First-principles data

Fe$_{3}$PtNi$_{2}$ (space group Cmmm, No. 65), sheared by +1.2% between the [001] and [100] axes / AM05 / density of states within about 0.2 eV of the Fermi level 0.621 states/eV per atom / spin polarisation near the Fermi level -40.84 % / largest spin moment on one atom 2.682 μB
MoReS$_{3}$Se (space group P3m1, No. 156) / r2SCAN (remark: doubtful: the average over energy may be far from the value at the Fermi level itself, and can even change the other way) / density of states within about 0.2 eV of the Fermi level 0.384 states/eV per atom
C7H8N4O (space group P21) / r2SCAN+D3(BJ) / hole mass (harmonic mean over directions) 2.708 m_e / shear modulus (Hill average) 4.71 GPa / Young's modulus (Hill average) 12.44 GPa / Poisson's ratio (Hill average) 0.321
Ta$_{2}$Mo$_{3}$ (space group I4/mmm, No. 139) / r2SCAN+SOC / volume 16.4 Å³/atom
MgLuNi2P2 (space group P-3m1) / OFR2 / volume 15.0 Å³/atom
SrPtH$_{4}$ (space group Immm, No. 71), sheared by +1.12% between the [001] and [100] axes / r2SCAN-L / mean electron effective mass 0.31 m_e
ZnTl$_{3}$AsSe$_{4}$ (space group P1, No. 1), under biaxial strain of -0.5% in the (001) plane / HSE06 / computed band gap 0.75 eV
In2GaP3 (space group C2/m) / PET-OMat-S (machine-learned potential) / volume 21.0 Å³/atom
TaZr2TiN2 (space group Amm2) / PBEsol+DMFT / largest lasting moment of a d shell in the paramagnet 0.064 μB / largest instantaneous moment of a d shell 1.499 μB / mass enhancement of the quasiparticles 1.044
Ga$_{5}$C$_{3}$N (space group P6$_{3}$mc, No. 186) / r2SCAN / computed smallest direct gap 0.605 eV
SrO$_{2}$ (space group I4/mmm, No. 139), P = 6 GPa / r2SCAN / computed smallest direct gap 3.437 eV
In3GaTe4, sheet / PBEsol / computed band gap 1.42 eV